Simulation summary

Formula; Symmetry; Functional; Result
O7P2Te; P-1, no. 2; r²SCAN+rVV10; "first moment of the normalized phosphorus partial phonon density of states 636 cm⁻¹; first moment of the normalized tellurium partial phonon density of states 169 cm⁻¹; first moment of the normalized oxygen partial phonon density of states 508 cm⁻¹"
Br3RbV; P6_3cm, no. 185; r²SCAN+U+rVV10; "first moment of the normalized rubidium partial phonon density of states 52 cm⁻¹; first moment of the normalized vanadium partial phonon density of states 201 cm⁻¹; first moment of the normalized bromine partial phonon density of states 106 cm⁻¹"
C2CoN7Sr6; P2_12_12, no. 18; DFT (r2SCAN); "first moment of the normalized strontium partial phonon density of states 130 cm⁻¹; first moment of the normalized cobalt partial phonon density of states 207 cm⁻¹; first moment of the normalized carbon partial phonon density of states 859 cm⁻¹; first moment of the normalized nitrogen partial phonon density of states 455 cm⁻¹"
BaMnSe4Si; P2_1/m, no. 11; r²SCAN+rVV10; "first moment of the normalized barium partial phonon density of states 74 cm⁻¹; first moment of the normalized manganese partial phonon density of states 133 cm⁻¹; first moment of the normalized silicon partial phonon density of states 365 cm⁻¹; first moment of the normalized selenium partial phonon density of states 131 cm⁻¹"